{"formula": "β-Si3N4(0001) with 6.0 NH2 and 6.0 NH per nm²", "case": "band of the antisymmetric deformation of CH3 bonded to C (4 modes per cell) at the reacting site after the step Ru(dmbd)(CO)3 → Ru(dmbd)(CO)2* + CO (dmbd = 2,3-dimethylbutadiene), 1.5 nm² cell", "xc": "DFT-PBEsol", "remark": "such values missed their lab check in r2SCAN+rVV10; the product may have lower forms", "intensity-weighted mean harmonic frequency [cm^-1]": 1403}
{"formula": "amorphous ternary oxide containing gallium and zinc in a mole ratio of 1 to 1", "case": "O atom (bonded to 2 Ga and 1 Zn; to 3 Ga and 1 Zn without the defect; 2.84 Å from the defect) at an O vacancy (charge +2; the missing O was bonded to 2 Ga and 1 Zn; nearest metals Zn at 2.1 Å, Ga at 2.1 Å, Ga at 2.5 Å, Ga at 3.1 Å and Ga at 3.7 Å)", "xc": "DFT-r2SCAN", "remark": "not checked against measurements; a learned potential made the glass; includes a lasting rearrangement of the glass; without the cell's charged background, about 0.2 eV higher per unit of positive charge; with the core hole its sign may differ", "initial-state O 1s core-level binding energy shift relative to the O average in the defect-free film [eV]": 0.21, "ΔEB(O 1s, initial state) with respect to the same site in the defect-free cell [eV]": 0.14}
{"formula": "zircon (ZrSiO4)", "case": "H at an interstitial site complexed with F substituting for O, net charge 0 e", "xc": "DFT-r2SCAN", "atoms-in-molecules (AIM) charge of one silicon atom 1.5 Å from the defect's center [e]": 3.08, "atoms-in-molecules (AIM) charge of one zirconium atom 2.3 Å from the defect's center [e]": 2.75, "atoms-in-molecules (AIM) charge of one oxygen atom 2.3 Å from the defect's center [e]": -1.49, "atoms-in-molecules (AIM) charge of one zirconium atom 2.5 Å from the defect's center [e]": 2.76, "atoms-in-molecules (AIM) charge of one oxygen atom 2.6 Å from the defect's center [e]": -1.48, "atoms-in-molecules (AIM) charge of one oxygen atom 2.7 Å from the defect's center [e]": -1.48}
{"formula": "alpha-Al2O3", "case": "Ir substituting for Al, charge -1, spin 1/2, about C1 symmetry, nucleus: O with 3 Al at 1.83 to 2.00 Å and 1 Ir at 2.08 Å, 2.08 Å from the atom with the most spin", "xc": "DFT-HSE06", "atomic p spin population ρp (PAW sphere) [electrons]": 0.004}
{"formula": "low-cristobalite SiO2(101) surface with 4.9 Cl per 100 Å²", "case": "etch step (*O)3SiCl + HCl(g) + H2O(g) → (*O)2SiCl2 + *OH + H2O(g) (HCl breaking the Si-O back bond, with H2O as the proton's relay), 1.63 nm² slab model", "xc": "transition-state theory on r²SCAN+rVV10", "remark": "this method missed its lab check on barriers; the products lie above the transition state", "log base 10 of the per-second reaction rate constant of the adsorbed species at 25 °C": -16.4, "log base 10 of the per-second reaction rate constant of the adsorbed species at 250 °C": -4.8, "log base 10 of the per-second reaction rate constant of the adsorbed species at 600 °C": 1.3}
{"formula": "diamond cubic Si", "sg": "Fd-3m", "case": "Sn on Si's site next to interstitial Co, charge +1, spin 1, about C2v symmetry, nucleus: Si with 4 Si at 2.35 to 2.39 Å and 1 Co at 2.40 Å, 2.4 Å from the atom with the most spin, mean of 2 alike", "xc": "DD-PBE0 on HSE06 geometries", "spin-up minus spin-down electron count in the atom's Voronoi cell [electrons]": 0.046}
{"formula": "product complex of the gas-phase abstraction Si(CH3)3(N(CH3)2) + F → Si(CH3)3(N(CH2)(CH3)) + HF", "case": "2S+1 = 2", "xc": "PBE0-D3(BJ)//ωB97X-D3(BJ)", "remark": "not checked against measurements", "enthalpy relative to the separated reactants at 298 K [kJ/mol]": -224.7}
{"formula": "4H-SiC", "case": "P substituting for C complexed with Cl substituting for C, 4H polytype, charge -1, spin 1/2, on the hexagonal site of C and the quasi-cubic site of C, about C1 symmetry, nucleus: C with 4 Si at 1.87 to 1.89 Å, 4.42 Å from the atom with the most spin", "xc": "r²SCAN on HSE06 geometries", "remark": "probably depends on the cell's size; in a test radical the isotropic part was over 25% off the all-electron value", "¹³C Fermi contact term a [MHz]": 22.2, "anisotropic ¹³C HFC A_aniso (A∥ = A_iso + 2A_aniso) [MHz]": 1.40}
{"formula": "amorphous La2Si2O7 network", "case": "reaction Si-O + HF → Si-F + H-O of one molecule with one Si-O bond, for cleavage of an individual 1.61 Å Si–O bond chosen for a low-lying transition state, target Si bearing 4 O, departing O shared by 1 Si and 2 La at 121° and 125° to that bond", "xc": "PBE0-D3(BJ) on r²SCAN+rVV10 geometries", "remark": "barely checked against measurements; a learned potential made the glass; other bonds change too; probably about 0.2 eV too low, to judge by coupled cluster on molecules; the search is unsure in glasses with a metal; the attacked bond doesn't fully break", "transition-state energy relative to the gas-phase molecule and pristine glass [eV]": -0.45}
{"formula": "amorphous ternary oxide containing indium and gallium in a mole ratio of 2 to 1", "case": "In atom (bonded to 5 O; 3.99 Å from the defect) at interstitial H (charge +1; as a hydroxyl; nearest metals In at 2.3 Å, Ga at 2.4 Å, Ga at 2.7 Å, In at 3.0 Å and In at 3.2 Å)", "xc": "DFT-r2SCAN", "remark": "not checked against measurements; a learned potential made the glass; without the cell's charged background, about 0.2 eV higher per unit of positive charge; with the core hole its sign may differ", "initial-state In 1s core-level binding energy shift relative to the In average in the defect-free film [eV]": 0.06, "ΔEB(In 1s, initial state) with respect to the same site in the defect-free cell [eV]": 0.01}
{"formula": "interstitial O near the HfO2/Ge(001) interface", "case": "0.5 Å into the Ge from interface 1, the upper (001) face of Ge against HfO2, bonded to 2 Ge at charge +2, bonded to 1 Ge + 1 Hf at charge -2", "xc": "DFT-r2SCAN", "remark": "one site in one model; shallow levels aren't counted; includes a wider rearrangement of the stack", "equilibrium charge state for any Fermi level position in the Ge gap [e]": 0.00}
{"formula": "PtF5* → PtF4* + F* on Pt(111)", "xc": "RPBE//rev-vdW-DF2", "remark": "this method puts whole depositions too far uphill", "reaction energy E_rxn, non-interacting separate adsorbates [eV]": -0.43}
{"formula": "H-precovered Si0.75Ge0.25(001)-(2×1), reaction site excepted", "case": "reaction Ge2H6(g) → GeH3* + GeH3* (dissociative adsorption) at the two atoms of one dimer (bare Si and bare Si), lateral cell area of 2.41 nm²", "xc": "transition-state theory on HSE06-D3(BJ)//r²SCAN+rVV10", "remark": "r2SCAN+rVV10 missed its lab check on barriers; a lower path may exist; a structure isn't fully relaxed; one random arrangement of the alloy", "log10[k(800 °C)/s⁻¹], starting from the adsorbed state": 9.2, "log10[k(1000 °C)/s⁻¹], starting from the adsorbed state": 9.9}
{"formula": "reaction SiN(CH3)2* + H* → HN(CH3)2* + Si* on Ni/Si-terminated NiSi(010) (axes b < a < c)", "xc": "r²SCAN+rVV10//rev-vdW-DF2", "remark": "the same calculation in rev-vdW-DF2 missed its lab check; the saddle is only one stage's, and another may be higher; DFT didn't follow the whole path", "activation barrier with respect to the separately adsorbed reactants [eV]": 1.92}
{"formula": "second transition state in the aqueous oxidation of the Si-C bond of Si(OSiH3)2(OH)-CH3 (a cluster model of a low-k organosilicate) by H2O2 with F⁻", "case": "3 further explicit waters, etchant at 1 mol/L, its parts already together, multistep oxidation; at this point: C-O forms, Si-C breaks, O-O breaks and H transfer", "xc": "ωB97M-V/SMD//B3LYP-D4", "remark": "probably too high, as this functional overestimates saddles with a long O-O bond", "Si-C WBO (bond to leaving group)": 0.56, "IAO atomic charge at the Si centre [e]": 1.79, "net atomic charge of the leaving C from IAO population analysis [e]": -0.78}
{"formula": "an O vacancy in amorphous In-Si oxide (In:Si = 14:1)", "case": "19 sampled sites that can trap electrons, Fermi level at the conduction band minimum", "xc": "DFT-HSE06", "remark": "a learned potential made the glass; not checked against measurements", "fraction of sites with stable charge state +2 [%]": 95, "fraction of sites with stable charge state 0 [%]": 5}
{"formula": "the reaction Ti(CH3CH(CH3)O)3* → Ti(CH3CH(CH3)O)2* + CH3CH(CH3)O* on Si/Ti-terminated Ti5Si3(0001)", "xc": "RPBE//rev-vdW-DF2", "remark": "the program warned about an electronic state", "activation barrier relative to the adsorbed reactant [eV]": 0.53}
{"formula": "amorphous mixed oxide of indium, gallium and zinc in the atomic proportions 2:1:2", "case": "O atom (neighbours Zn at 2.01 Å (which has 4 O), In at 2.10 Å (4 O), In at 2.23 Å (5 O), In at 2.28 Å (6 O)), no defects, quench #6, broadening = 1 eV, energy calibrated to expt. ZnO peak", "xc": "r²SCAN with half a core hole", "remark": "such values missed their lab check; a learned potential made the glass", "oxygen K-edge XAS onset (0.25 Mb cross-section threshold) [eV]": 531.41, "centre of gravity of the oxygen K-edge X-ray absorption spectrum over 528–548 eV [eV]": 538.48, "O K-edge XANES peak energy (peak 1 of 3) [eV]": 533.9, "O K-edge absorption peak energy (2nd of 3 peaks) [eV]": 539.0, "O K-edge absorption peak energy (3rd of 3 peaks) [eV]": 544.1}
{"formula": "amorphous mixed oxide of indium, gallium and zinc in the atomic proportions 1:1:4", "case": "O atom (bonded to 1 Ga and 2 Zn at 1.85 to 1.93 Å), sample 5, generated by quenching, no defect introduced", "xc": "DFT-r2SCAN", "remark": "such values missed their lab check; a learned potential made the glass", "nuclear quadrupole coupling constant C_Q of ¹⁷O [MHz]": 4.18, "electric field gradient asymmetry parameter": 0.68}
{"formula": "C substituting for Si at the coincidence interface of tetragonal MoSi2(110) with N-terminated WC-type TaN(0001)", "case": "one solute atom per 0.71 nm², matched at 4:9 surface cells, rotated by 0.1°, TaN strained by 2.8% and 2.5%", "xc": "DFT-r2SCAN", "remark": "this method missed its lab check; an idealized interface, with no sites tried inside the TaN; the fracture surfaces are metastable; the host has moments that may be an artifact", "effect of solute on work of separation, per solute atom, Rice-Wang (positive = cohesion-enhancing, negative = embrittling), TaN-side fracture surface carrying the solute [eV]": 1.32, "change in ideal work of separation per unit area on solute segregation, solute remaining on the TaN surface [J/m2]": 0.30}
{"formula": "amorphous mixed oxide of indium, gallium and zinc in the atomic proportions 3:1:1", "case": "In atom (bonded to 5 O; to 6 O without the defect; 2.04 Å from the defect) at an O vacancy (charge 0; the missing O was bonded to 2 In, 1 Ga and 1 Zn; nearest metals Ga at 1.4 Å, In at 2.0 Å, In at 2.2 Å, Zn at 2.6 Å and Ga at 3.2 Å)", "xc": "DFT-r2SCAN", "remark": "not checked against measurements; a learned potential made the glass; it may ionize in a larger cell; with the core hole its sign may differ", "initial-state In 1s core-level binding energy shift relative to the In average in the defect-free film [eV]": -0.02, "ΔEB(In 1s, initial state) with respect to the same site in the defect-free cell [eV]": 0.40}
{"formula": "hydroxylated monoclinic ZrO2(-111), with 4.5 bridging OH per nm²", "case": "Cl atom (bonded to Al) of intact adsorbed AlCl3, coverage 0.75 per nm²", "xc": "PBEsol ΔSCF on r²SCAN+rVV10 geometries", "remark": "not checked against measurements; a bond of the surface opens", "Cl 2p3/2 XPS chemical shift referenced to the Cl atom bonded to Al in the free AlCl3 molecule [eV]": -3.70}
{"formula": "a shorted capacitor of wurtzite Al0.67Sc0.33N (0001) between Ta-ended TaN(111) electrodes", "case": "8 cation planes thick, ordered alloy with zigzag chains of the rarer cation, rock-salt TaN strained to fit the film, abrupt single-domain model, polarized from bottom to top, with one N vacancy in the outermost layer at the top interface, one per 55 Å², neutral cell, planes counted from the interface that the polarization points away from", "xc": "r²SCAN+rVV10", "remark": "not checked against measurements; the electrode is strained by up to 5.4%; an electrode reconstructed", "polar cation–anion offset (out of plane, cation plane no. 1) [angstrom]": 0.45, "polar cation–anion offset (out of plane, cation plane no. 2) [angstrom]": 0.48, "polar cation–anion offset (out of plane, cation plane no. 3) [angstrom]": 0.48, "polar cation–anion offset (out of plane, cation plane no. 4) [angstrom]": 0.48, "polar cation–anion offset (out of plane, cation plane no. 5) [angstrom]": 0.47, "polar cation–anion offset (out of plane, cation plane no. 6) [angstrom]": 0.48}
{"formula": "near-interface Ge vacancy in SiO2/Si0.5Ge0.5(001) (Si0.5Ge0.5 pseudomorphic to Si)", "case": "9.0 Å from interface 2 on the Si0.5Ge0.5 side, at a site with 2 Ge and 2 Si nearest neighbours", "xc": "TASK", "remark": "one site in one model; a nearby site is lower; a lower state of another sort isn't counted; the defect moves or rebonds away from this site; not converged with the cell's size; the same calculation in HSE06 missed its lab check", "effective correlation energy U_eff at charge state -2 [eV]": 0.98, "effective correlation energy U_eff at charge state -3 [eV]": 0.12}